First-principles data

crystal  symmetry  experiment  theory  calculated band gap Eg [eV]
NaZnSnSb  P212121  -  r2SCANh  0.73
strontium tin telluride Sr4SnTe5  P-3m1  -  r2SCAN+rVV10  1.44
PbS (lead monosulfide)  Pnma  PbS (phase not stated): band gap = 0.4 eV (298 K, depends on assumed effective masses, p-n junction measurements)  HSE06+D3  1.70
AgO6ScSi2  C2/c  -  TASK  4.68
SnTe3O8  Ia-3  -  G0W0 with spin-orbit coupling  5.17
Li3MgUO4N  Cm  -  HSE06  3.14
magnesium tantalum oxide Mg3Ta6O11  P-3m1  -  HSE06  1.35
cesium cadmium tin selenide Cs2Cd5SnSe8  P-42m  -  HSE06  0.71
calcium beryllium silicide CaBeSi  P-6m2  -  r2SCAN+rVV10  0.00
Ag2ZnSnS4  Pc  -  HSE06  1.76
zirconium aluminum silicide Zr2Al5Si  C2/m  -  r2SCAN  0.00
B4F4H16P4  P1  -  HSE06  6.82
BLu3N  R-3m  -  r2SCAN  0.00
sodium yttrium scandium sulfide Na3Y2ScS6  C2/m  -  HSE06  3.08
Be2GeO4  Pc  -  r2SCAN  4.70
Cu4S8Si5  I-4  -  HSE06  2.82
Ga4SbAs3  P-43m  GaAs0.75Sb0.25 (alloy, F-43m): band gap = 1.08 eV (film, 300 K, photoemission)  DD-RSH-CAM with spin-orbit coupling  0.74
CuGeAsS  R3m  -  HSE06  0.34
CTe2 (carbon ditelluride)  Cmce  -  HSE06+D3  0.50
Bi2CsLi3Mg3Se2  I-4m2  -  HSE06  1.52
Cs4F2O  Cmmm  -  DD-r2SCANH with spin-orbit coupling  3.86
ordered In0.4Al0.6Sb  C2  -  DD-r2SCANH with spin-orbit coupling  1.42
β-bismuth sesquioxide  -  band gap = 2.58 eV (β, tetragonal)  r2SCANh  2.79
Cr3Hf4K2O24Si3  C2  -  PBE0  3.88
gold scandium oxide Au3ScO6  C2/m  -  HSE06  2.46
TlSbSe2  R-3m  TlSbSe2 (monoclinic, P21): band gap = 0.82 eV (single crystal)  HSE06  0.08
Sr11Bi4Sb6  I4/mmm  -  HSE06  0.00
F2O6S4Se2  P-1  -  an optimally tuned hybrid with spin-orbit coupling  3.57
MgZnP4  P41  -  HSEsol  2.05
Se3Te3  R-3  Se0.5Te0.5 (alloy, P3121): optical gap = 0.75 eV (approximate, nominal composition, optical absorption)  HSE06  1.45
ordered HgSe0.5S0.5  P3m1  -  r2SCAN  0.00
AsLaO6Si  P-6c2  -  r2SCAN  4.85